[HSE06 on r2SCAN geometries] low-density amorphous InGaZnO4 (5.24 g/cm³), In atom (bonded to 6 O; 3.91 Å from the defect) at an O vacancy (charge 0; the missing O was bonded to 1 In, 1 Ga and 2 Zn; nearest metals Ga at 1.5 Å, In at 1.9 Å, Zn at 2.4 Å, Zn at 2.5 Å and Zn at 3.6 Å) (remark: such values missed their lab check, which had only other elements; a learned potential made the glass): quadrupole coupling C_Q of ¹¹⁵In = -272 MHz
[HSE06 on r2SCAN geometries] amorphous In-Ga-Zn oxide (In:Ga:Zn = 5:1:3), In atom (bonded to 5 O; to 6 O without the defect; 3.48 Å from the defect) at interstitial H (charge -1; as H on metal; nearest metals In at 1.8 Å, Zn at 1.9 Å, In at 2.3 Å, Ga at 2.5 Å and Zn at 3.4 Å) (remark: such values missed their lab check, which had only other elements; a learned potential made the glass; usually not the lowest form at this charge): quadrupole coupling C_Q of ¹¹⁵In = 166 MHz
[LAK on r2SCAN geometries] a-In–Ga–Zn–O with cation ratio In:Ga:Zn = 2:1:1, In atom (bonded to 6 O; 3.65 Å from the defect) at an O vacancy (charge 0; the missing O was bonded to 2 In and 1 Ga; nearest metals In at 1.6 Å, In at 1.8 Å, In at 2.7 Å, Ga at 2.8 Å and Ga at 3.4 Å) (remark: such values missed their lab check, which had only other elements; a learned potential made the glass): quadrupole coupling C_Q of ¹¹⁵In = -233 MHz
[LAK on r2SCAN geometries] In2O3 with an amorphous structure, In atom (with a share of the trapped electrons; neighbours O at 2.24, 2.24, 2.26, 2.32 and 2.41 Å; nearest metal In at 3.04 Å; 1.75 Å from the defect) at an O vacancy (charge 0; the missing O was bonded to 3 In; nearest metals In at 1.5 Å, In at 1.8 Å, In at 3.0 Å, In at 3.6 Å and In at 3.7 Å) (remark: such values missed their lab check, which had only other elements; a learned potential made the glass): quadrupole coupling C_Q of ¹¹⁵In = 195 MHz, field-gradient asymmetry η = 0.72
[r2SCAN meta-GGA] a-In–Ga–Zn–O with cation ratio In:Ga:Zn = 3:1:1, In atom (bonded to 6 O; 3.51 Å from the defect) at an O vacancy (charge 0; the missing O was bonded to 2 In and 1 Ga; nearest metals Ga at 1.6 Å, In at 1.9 Å, In at 2.6 Å, In at 3.5 Å and In at 3.7 Å) (remark: such values missed their lab check, which had only other elements; a learned potential made the glass; it may ionize in a larger cell): quadrupole coupling C_Q of ¹¹⁵In = 170 MHz, field-gradient asymmetry η = 0.72
[HSE06 on r2SCAN geometries] amorphous In-Zn-O with In:Zn = 1:1, In atom (bonded to 5 O; 2.26 Å from the defect) at an O vacancy (charge +2; the missing O was bonded to 4 In; nearest metals In at 2.1 Å, In at 2.3 Å, In at 2.6 Å, In at 2.7 Å and Zn at 3.0 Å) (remark: such values missed their lab check, which had only other elements; a learned potential made the glass; includes a lasting rearrangement of the glass): quadrupole coupling C_Q of ¹¹⁵In = 163 MHz
[HSE06 on r2SCAN geometries] a-In–Ga–Zn–O with cation ratio In:Ga:Zn = 2:1:3, In atom (bonded to 5 O; to 4 O without the defect; 2.67 Å from the defect) at interstitial H (charge +1; as a hydroxyl; nearest metals Zn at 2.5 Å, Zn at 2.5 Å, In at 2.7 Å, Zn at 2.7 Å and In at 3.0 Å) (remark: such values missed their lab check, which had only other elements; a learned potential made the glass): quadrupole coupling C_Q of ¹¹⁵In = -256 MHz
[r2SCAN meta-GGA] a-In–Ga–Zn–O with cation ratio In:Ga:Zn = 2:2:1, In atom (bonded to 5 O; 3.23 Å from the defect) at interstitial H (charge -1; as a hydroxyl; nearest metals In at 2.6 Å, In at 2.6 Å, In at 2.8 Å, Zn at 3.1 Å and In at 3.2 Å) (remark: such values missed their lab check, which had only other elements; a learned potential made the glass; metals trap two of the electrons, and in HSE06 such forms are almost never as stable as charge +1; includes a lasting rearrangement of the glass): quadrupole coupling C_Q of ¹¹⁵In = -209 MHz, field-gradient asymmetry η = 0.38
[r2SCAN meta-GGA] amorphous In-Ga oxide (In:Ga = 3:1), In atom (with a share of the trapped electrons; neighbours O at 2.06, 2.13, 2.23 and 2.27 Å; nearest metal In at 2.71 Å; 2.03 Å from the defect) at an O vacancy holding one H (charge -1; as H on metal; the missing O was bonded to 2 In and 1 Ga; nearest metals In at 2.0 Å, In at 2.0 Å, In at 3.4 Å, In at 3.4 Å and In at 3.5 Å) (remark: such values missed their lab check, which had only other elements; a learned potential made the glass; metals trap two of the electrons, and in HSE06 such forms are almost never as stable as charge +1): quadrupole coupling C_Q of ¹¹⁵In = 324 MHz, field-gradient asymmetry η = 0.83
[HSE06 on r2SCAN geometries] a-In–Ga–Zn–O with cation ratio In:Ga:Zn = 4:2:3, In atom (with a share of the trapped electrons; neighbours O at 2.12, 2.15, 2.19, 2.36 and 2.42 Å; nearest metal Zn at 2.78 Å; 4.71 Å from the defect) at interstitial H (charge -1; as a hydroxyl; nearest metals Ga at 2.3 Å, Zn at 2.5 Å, Zn at 2.5 Å, Zn at 2.5 Å and Ga at 2.6 Å) (remark: such values missed their lab check, which had only other elements; a learned potential made the glass; it may ionize in a larger cell; metals trap two of the electrons, and in HSE06 such forms are almost never as stable as charge +1; the sign means little, as η is near 1): quadrupole coupling C_Q of ¹¹⁵In = -114 MHz, field-gradient asymmetry η = 0.88
[HSE06 on r2SCAN geometries] a-In–Ga–Zn–O with cation ratio In:Ga:Zn = 3:1:2, In atom (bonded to 6 O; 2.60 Å from the defect) at interstitial H (charge -1; as a hydroxyl; nearest metals Zn at 2.2 Å, In at 2.4 Å, In at 2.6 Å, In at 2.7 Å and Ga at 3.0 Å) (remark: such values missed their lab check, which had only other elements; a learned potential made the glass; metals trap two of the electrons, and in HSE06 such forms are almost never as stable as charge +1): quadrupole coupling C_Q of ¹¹⁵In = -228 MHz
[r2SCAN meta-GGA] a-In–Ga–Zn–O with cation ratio In:Ga:Zn = 4:1:1, In atom (bonded to 6 O; 3.61 Å from the defect) at an O vacancy holding two H (charge +2; as one H on metal and a hydroxyl; the missing O was bonded to 4 In; nearest metals In at 2.1 Å, In at 2.2 Å, In at 2.3 Å, In at 2.7 Å and In at 3.6 Å) (remark: such values missed their lab check, which had only other elements; a learned potential made the glass; includes a lasting rearrangement of the glass): quadrupole coupling C_Q of ¹¹⁵In = 180 MHz, field-gradient asymmetry η = 0.52